DFT results

[HSE06 with spin-orbit coupling where it matters, over all directions] β-GaO(OH) [Pmn2₁, no. 31]: me* = 0.32 m₀
[HSE06 with spin-orbit coupling where it matters, over all directions] calcite-type GaBO3 [R-3c]: me* = 0.59 m₀
[r²SCAN+rVV10, without spin-orbit coupling, over all directions] InGa₂N₃ [Cmc2₁, no. 36]: me* = 0.14 m₀
[HSE06 with spin-orbit coupling where it matters, over all directions] Ba₃Sn₂S₇ [P2₁/c, no. 14]: me* = 1.11 m₀
[HSE06 with spin-orbit coupling where it matters, over all directions] Mg₂Ge₂AsP₃ [C2, no. 5]: me* = 0.37 m₀